[DFT-PBEsol] Co3Cr (space group Pmmm) (remark: doubtful): K_0 = 259 GPa
[SCAN] BiGaSn (space group I4mm): average DOS within approximately ±0.2 eV of the Fermi level = 0.483 states/eV per atom, ⟨v_F⟩ = 11.33 10⁵ m/s